Simulation summary

| Compound | Case | Theory | Remark | Isotropic ⁵⁵Mn hyperfine coupling a [MHz] | Axial ⁵⁵Mn hyperfine coupling b (A∥ = a + 2b) [MHz] |
|---|---|---|---|---|---|
| GaN (gallium nitride) | Ge_Ga-Mn_Ga complex, charge 0, spin 5/2, about C1 symmetry, nucleus: Mn with 4 N at 2.06 to 2.11 Å, part of the defect and with the most spin | DD-PBE0 on HSE06 geometries | transition-metal guests' couplings missed their lab check; the orbital term is left out, and may be large | -103 | -0.89 |